HSE03 gives an ultrathin sheet of Bi3Ga2SbTe9 (space group Cm, no. 8) (2 ML) (remark: doubtful) an E_vac − E_VBM of 5.1 eV. DFT (PBEsol) gives a neutral vacant Ni site in Al3Mg2Ni (space group P63/mmc, no. 194) (cell size N_atoms = 36) an electronic DOS in a window of about ±0.4 eV centered on the Fermi energy of 0.349 states/eV per atom. BEEF-vdW predicts that the (001) facet of Hf5NbRu6 (space group Immm, no. 71) (6.8 Å thick) has an electronic DOS in a window of about ±0.2 eV centered on the Fermi energy of 0.714 states/eV per atom. MACE-MPA-0+D3(BJ) (machine-learned potential) gives a neutral Ti-on-Sr antisite defect in O6PbSrTi2 (space group C2/m, no. 12) (40-atom cell, chemical potentials of the pure elements) an E_f of 0.8 eV. PET-OMat-S (machine-learned potential) predicts that the (010) surface of Ba3Ga2Ge2 (space group Immm) (12.4 Å film) has a surface energy σ of 0.6 J m-2. DFT (LDA) gives the (10-10) surface of GaAl2As3 (space group P63mc) (3.5 Å film) a conduction band minimum below the vacuum level of 3.7 eV. DFT (r2SCAN) gives the (100) facet of Co2Si2Y (space group I4/mmm, no. 139) (9.6 Å thick) an E_vac − E_F of 4.3 eV. hybrid DFT (HSE06) gives the (10-10) facet of Co4Fe (space group P-3m1, no. 164) (8.5 Å thick) an E_vac − E_F of 4.6 eV.